Compound	Case	Method	Remark	Initial-state Ga 1s binding-energy shift (relative to its element's mean in the defect-free film) [eV]	Initial-state Ga 1s binding-energy shift (relative to the same atom without the defect) [eV]
amorphous InGaO_x (In/Ga = 1/5)	Ga atom (bonded to 5 O; to 4 O without the defect; 2.54 Å from the defect) at interstitial H (charge -1; as a hydroxyl; nearest metals Ga at 2.3 Å, Ga at 2.5 Å, Ga at 2.6 Å, Ga at 2.7 Å and Ga at 2.9 Å)	r2SCAN	not checked against measurements; a learned potential made the glass; metals trap two of the electrons, and in HSE06 such forms are almost never as stable as charge +1; includes a lasting rearrangement of the glass; without the cell's charged background, about 0.2 eV higher per unit of positive charge; with the core hole its sign may differ	-0.27	-0.12